Simulation summary

## LaPd10Cu2 (Fmmm)
r2SCAN results
CIELAB lightness: 79
CIELAB a*: 1
yellowness (b*): 3
CIELAB chroma: 3

## La₃Ir₂Si₄ (C2/m)
r2SCAN results
CIELAB lightness: 75
CIELAB a*: 0.00
yellowness (b*): 5
CIELAB chroma: 5

## ZrPd3 (P63/mmc)
r2SCAN results
CIELAB lightness: 81
CIELAB a*: -8
yellowness (b*): 1
CIELAB chroma: 8

## Sr₂Cu₃Zn₅ (P4̄m2)
r2SCAN results
CIELAB lightness: 89
CIELAB a*: -1
yellowness (b*): 10
CIELAB chroma: 10

## ordered Mg₀.₂Zn₀.₈Pd (P4/mmm)
r2SCAN results
CIELAB lightness: 80
CIELAB a*: 3
yellowness (b*): 8
CIELAB chroma: 8

## Pd₂Ag₂AuIn₂ (C2/m)
r2SCAN results
CIELAB lightness: 82
CIELAB a*: 5
yellowness (b*): 6
CIELAB chroma: 8

## Sr₃Cu₂In₃ (C2/m)
r2SCAN results
CIELAB lightness: 82
CIELAB a*: -2
yellowness (b*): 5
CIELAB chroma: 6

## SrCuZn (C2/m)
r2SCAN results
CIELAB lightness: 84
CIELAB a*: -2
yellowness (b*): 12
CIELAB chroma: 12

## LaRh3Sb (Cmcm)
r2SCAN results
CIELAB lightness: 78
CIELAB a*: 1
yellowness (b*): 0.00
CIELAB chroma: 1

## Sm3Ga (Pm-3m)
r2SCAN results
CIELAB lightness: 85
CIELAB a*: -3
yellowness (b*): 10
CIELAB chroma: 11

## Sr₃ScNb₂O₉ (P3̄m1)
r2SCAN results
CIELAB lightness: 30
CIELAB a*: -4
yellowness (b*): -13
CIELAB chroma: 14

## Ti3SnC2 MAX phase (P63/mmc)
r2SCAN results
CIELAB lightness: 75
CIELAB a*: -1
yellowness (b*): 1
CIELAB chroma: 2

## Sc3Al (P63/mmc)
r2SCAN results
CIELAB lightness: 76
CIELAB a*: 5
yellowness (b*): 5
CIELAB chroma: 7

## Ca2MgAg3Al4 (P-4m2)
r2SCAN results
CIELAB lightness: 82
CIELAB a*: 8
yellowness (b*): 10
CIELAB chroma: 13

## HfTi2AuC (P4/mmm)
r2SCAN results
CIELAB lightness: 76
CIELAB a*: 1
yellowness (b*): -3
CIELAB chroma: 3

## Sc₂HfAs₃ (I4/mmm)
r2SCAN results
CIELAB lightness: 68
CIELAB a*: 0.00
yellowness (b*): -3
CIELAB chroma: 3

## Sr3YSe4 (Cmmm)
r²SCAN+rVV10 results
CIELAB lightness: 36
CIELAB a*: -3
yellowness (b*): -13
CIELAB chroma: 14

## BaAlGe₃ (Fmm2)
r2SCAN results
CIELAB lightness: 78
CIELAB a*: 2
yellowness (b*): -4
CIELAB chroma: 4

## Mg2Pd8Bi (C2/m)
r2SCAN results
CIELAB lightness: 81
CIELAB a*: 0.00
yellowness (b*): 4
CIELAB chroma: 4

## Ta6GaSb (Pm-3)
r2SCAN results
CIELAB lightness: 79
CIELAB a*: 0.00
yellowness (b*): 3
CIELAB chroma: 3

## ZrPd5Ga2 (I4/mmm)
r2SCAN results
CIELAB lightness: 78
CIELAB a*: -2
yellowness (b*): -7
CIELAB chroma: 8

## TaVW₄ (P4/mmm)
r2SCAN results
CIELAB lightness: 78
CIELAB a*: 1
yellowness (b*): 0.00
CIELAB chroma: 1

## VMn₆Ge (P4/mmm)
r2SCAN results
CIELAB lightness: 72
CIELAB a*: 4
yellowness (b*): 1
CIELAB chroma: 4

## LaAu₂Ga₃ (P6/mmm)
r2SCAN results
CIELAB lightness: 83
CIELAB a*: 3
yellowness (b*): 3
CIELAB chroma: 4

## CaZnSi₂ (Cmcm)
r2SCAN results
CIELAB lightness: 77
CIELAB a*: 3
yellowness (b*): 6
CIELAB chroma: 7

## La₄Ga₂Sn₅ (P2/m)
r2SCAN results
CIELAB lightness: 76
CIELAB a*: -1
yellowness (b*): 1
CIELAB chroma: 1

## La2Ru2Zn15 (R-3m)
r2SCAN results
CIELAB lightness: 84
CIELAB a*: 0.00
yellowness (b*): 6
CIELAB chroma: 6

## Zr₂SiAs₃ (P4̄m2)
r2SCAN results
CIELAB lightness: 75
CIELAB a*: -1
yellowness (b*): -2
CIELAB chroma: 2

## Zr₅ZnAs₃ (P6₃/mcm)
r2SCAN results
CIELAB lightness: 79
CIELAB a*: -1
yellowness (b*): 10
CIELAB chroma: 10

## Y2NiPtC (P4/mmm)
r2SCAN results
CIELAB lightness: 77
CIELAB a*: -1
yellowness (b*): 4
CIELAB chroma: 4

## Sr₂Rh₄PdSb₃ (P4̄m2)
r2SCAN results
CIELAB lightness: 77
CIELAB a*: -2
yellowness (b*): 4
CIELAB chroma: 5

## SrPd₃Si₂ (P6/mmm)
r2SCAN results
CIELAB lightness: 76
CIELAB a*: 0.00
yellowness (b*): 7
CIELAB chroma: 7